At the DFT-PBEsol level, trigonal PtCo2Si6(10-10) (P-3m1) (film 13.2 angstroms in thickness) shows a surface formation energy of 1.8 J/m^2. According to DFT (LDA), orthorhombic Al2GaP2N(100) (Imm2) (film 3.6 angstroms in thickness) has a calculated min. direct gap of 1.186 eV. According to PET-OMAD-S (machine-learned potential), a sheet of Ge2TeSe has a heat of formation of -0.1 eV/atom. At the DFT-PBEsol level, a Ge-for-Ga substitution in rhombohedral Al4GaN5 (R3m) (sublattice concentration 1/4) shows a substitutional energy of 2.2 eV.